We ran r²SCAN on the tantalum niobium palladium boride TaNbPd2B2 (space group #38) and found that its mean Bader charge (Ta) is 1.56 e, its mean Bader charge (Nb) is 1.45 e, its mean Bader charge (Pd) is -0.61 e and its mean Bader charge (B) is -0.89 e.
When the strontium rhodium aluminum silicide SrRhAl4Si2 (space group #123) is calculated with r²SCAN, the volume is 18.4 Å³/atom.
We ran r²SCAN on La4PtAu (space group P21/m) and found that its states at Fermi level with spin-orbit coupling is 0.96 per eV per atom.
When the barium neptunium oxide Ba2NpO5 (space group #15) is calculated with r²SCAN, the energy above hull is 0.0 meV/atom, the cohesive energy is 6.08 eV/atom, the density is 6.82 g/cm³ and the formation energy with spin-orbit coupling is -3.288 eV/atom.
When CeAg3F7 (space group Cm) is calculated with r²SCAN, the hydrostatic bulk modulus is 34.8 GPa.
Measurements on Na2Ca2C3O9 (Amm2) find a refractive index of 1.555 (shortite, at 589 nm, single listed index). We ran r²SCAN shifted to the HSE06 gap on shortite Na2Ca2C3O9 and found that its refractive index at long wavelengths is 1.58, its electronic permittivity is 2.50, its refractive index at 589 nm is 1.59, its birefringence at long wavelengths is 0.055, its birefringence at 589 nm is 0.058 and its Abbe number is 64.
We ran r²SCAN on intermetallic Hf3Ti (space group #194) and found that its bulk modulus is 111 GPa.
When MoSb4O12 (space group #139) is calculated with r²SCAN+U, the nearest neighbours (Sb–O) is 1.93 Å and the nearest neighbours (Mo–O) is 2.19 Å.
When NpO2Br (space group #11) is calculated with r²SCAN+rVV10, the field gradient Vzz (Br) is -14.8 ×10²¹ V/m², the field gradient's asymmetry (Br) is 0.02, the quadrupole coupling size (Br) is 110 MHz and the highest NQR line (Br) is 55.1 MHz.
When C7H13ClN2O (space group #2) is calculated with r²SCAN+rVV10, the hole mass (at 7° from b) is 3.4 m_e and the hole mass (at 7° from the normal to the bc plane) is 9.2 m_e.
We ran r²SCAN+rVV10 on the calcium telluride CaTe (space group #221) and found that its electron density of states mass is 0.90 m_e, its effective density of conduction states at 300 K is 2.1e+19 per cm³, its distance to the next conduction band is 2.35 eV, its hole mass is 0.25 m_e, its hole density of states mass is 0.66 m_e and its effective density of valence states at 300 K is 1.3e+19 per cm³.
When intermetallic SrMgIn4 (space group #71) is calculated with r²SCAN, the volume is 27.7 Å³/atom.
When C38H36 (space group #2) is calculated with r²SCAN+rVV10, the mean electron mass is 7.40 m_e.
We ran r²SCAN on intermetallic ScNiRhZn (space group #216) and found that its nearest neighbours (Ni–Zn) is 2.64 Å, its nearest neighbours (Sc–Ni) is 2.64 Å and its nearest neighbours (Sc–Rh) is 2.64 Å.
We ran r²SCAN on intermetallic RhZn2Ga (space group #194) and found that its absorption of a small sphere in water (400 to 700 nm) is 18 μm²/μm³ and its absorption of a small sphere in water (700 to 1350 nm) is 8.1 μm²/μm³.
When RbCs3Te2O8 (space group #164) is calculated with r²SCAN+SOC, the valence spin splitting is 0.00 meV, the valence spin splitting coefficient α is 0.00 eV Å, the conduction spin splitting is 0.00 meV and the conduction spin splitting coefficient α is 0.00 eV Å.